Simulation summary

Calculations on a (100)-oriented slab of MnP (thickness ≈ 10 Å, B substituted for the outermost P) with GGA-PBEsol yield a mean density of states in a window of roughly ±0.2 eV centred on E_F of 0.632 states/eV per atom, a spin polarization ratio near the Fermi energy of -18.45 % and a highest spin moment of any atom of 1.832 μB.
With GGA-PBE, we obtain for the (001) surface of BaSi (Cmcm) (12.5 Å film) a mean density of states in a window of roughly ±0.2 eV centred on E_F of 0.436 states/eV per atom.
With LDA, we obtain for ZrSeTe (P3m1, #156) a mean density of states in a window of roughly ±0.2 eV centred on E_F of 0.277 states/eV per atom and a ⟨v_F⟩ of 4.474 10⁵ m/s.
With PBE+D3(BJ), we obtain for a (100)-oriented slab of NaAlSi (thickness ≈ 8 Å, Tl substituted for the outermost Al) (remark: doubtful) a mean density of states in a window of roughly ±0.2 eV centred on E_F of 0.365 states/eV per atom.
Calculations on Ge3Si2C (Cm, #8) with GGA-PBEsol yield a mean density of states in a window of roughly ±0.2 eV centred on E_F of 0.092 states/eV per atom.
Calculations on the (10-10) surface of ThRhAl (P-62m) (18.4 Å film) with r²SCAN yield a mean density of states in a window of roughly ±0.2 eV centred on E_F of 0.641 states/eV per atom.
Calculations on In3NAsSb (P3m1, #156) with r²SCAN yield a mean density of states in a window of roughly ±0.2 eV centred on E_F of 0.171 states/eV per atom.
Calculations on the (001) surface of W3Ge2Si4 (C2/m) (18.0 Å film) with GGA-PBEsol yield a mean density of states in a window of roughly ±0.2 eV centred on E_F of 0.405 states/eV per atom.